- K3HTe (Pm-3m, #221): r2SCAN+rVV10 enthalpy of formation -0.88 eV/atom